Computed values

According to GGA-PBE, rhombohedral ZrSiC2 (R3m, no. 160) (+1.5% (0001) biaxial strain) has a wavenumber of the lowest-lying optical phonon at the Brillouin zone centre (negative if imaginary) of 142.0 cm-1.